First-principles data

Formula	Space group	Case	Method	Result
monoclinic Al6 Ti1 W1	C2/m	neutral hydrogen interstitial, 24-atom cell, from the pure elements	DFT-PBE	formation energy E_f 0.6 eV
monoclinic Ni2 Pd1 Si4 Ti1	Pm	silicon-site aluminum (site 3 of 4), 25% Al	DFT-PBE	DOS near EF (about ±0.4 eV) 0.604 states/eV per atom